Computed values

* TiSi (space group Pnma), (011) surface, outer planes as cut: Ti2/Ti2/Si2/Si2 at depths of 0.0/0.7/1.5/2.1 Å, axes: 6.5 × 3.6 × 5.0 Å: r²SCAN+rVV10//rev-vdW-DF2 (remark: not checked against measurements) WF 3.59 eV
* ScSi (space group Cmcm), (021) surface, outer planes as cut: Si/Si/Sc/Sc at depths of 0.0/0.5/1.6/1.8 Å, axes: 4.0 × 9.9 × 3.7 Å: r²SCAN+rVV10//rev-vdW-DF2 (remark: not checked against measurements) WF 5.04 eV
* Cu(111) under 1.5% of biaxial tension: r²SCAN+rVV10 WF 4.88 eV
* TaAl3 (space group I4/mmm), (100) facet, D022 structure, 15.3 Å slab, relaxed in the 1×1 cell, cut between atomic planes 1.92 Å apart, with Ta and Al outermost on both sides: r2SCAN meta-GGA WF 4.38 eV; vs expt.: TaAl3 (phase not stated): work function 3 eV (1500 K, approximate)
* Pd2Si (space group P-62m), (20-21) facet, outer planes as cut: Pd/Si/Pd/Pd2Si at depths of 0.0/0.1/0.4/0.5 Å: RPBE//rev-vdW-DF2 (remark: not checked against measurements) WF 4.68 eV; vs expt.: Pd2Si (P-62m): work function 5.1 eV
* WSi2 (space group I4/mmm), (102) surface, outer planes as cut: Si/Si/W/Si at depths of 0.0/0.4/0.8/1.2 Å, axes: 3.2 × 3.2 × 7.9 Å: optB88-vdW//rev-vdW-DF2 (remark: not checked against measurements) WF 5.20 eV; vs expt.: WSi2 (I4/mmm): work function 4.62 eV
* Ru (space group P63/mmc), (0001) facet: optB88-vdW//rev-vdW-DF2 (remark: not checked against measurements) WF 5.27 eV; vs expt.: Ru (hcp, P63/mmc): work function 5.4 eV (single crystal, (0001) face)
* RhSi (space group Pnma), (201) facet, outer planes as cut: Rh/Si/Si/Rh at depths of 0.0/0.3/0.7/1.1 Å, axes: 5.6 × 3.1 × 6.4 Å: RPBE//rev-vdW-DF2 (remark: not checked against measurements) WF 4.48 eV